Computed values

According to DFT (LDA), FeRhAl₂ (P4/mmm) has a magnetic moment of 0.1 μB per atom.